[r2SCAN+rVV10] Sc2HfC2Cl2 in R-3m: volume per atom = 16.2 A^3/atom
[r²SCAN] A-type Eu2O3: net magnetic moment μ = 2.40 Bohr magnetons per atom